Compound & System & Theory & Remark & E$_{seg}$ relative to the same defect in bulk NiSi$_2$ (negative = bound) [eV] \\
\hline
diffusion of the pair of substitutional S and a vacancy on Si sites along the Σ3 (111)[1-10] symmetric tilt grain boundary in fluorite NiSi2 & - & DFT (PBEsol) & not checked against measurements & -0.12 \\
diffusion of the Ni vacancy along the coincidence interface of Si-terminated NiSi2(111) with O-terminated α-quartz SiO2(0001) & matched at 7:4 surface cells, rotated by 19.1°, SiO2 strained by 2.4% and 2.4% & RPBE & the same calculation in r2SCAN missed its lab check; an idealized interface; may depend on the cell's width & -1.60 \\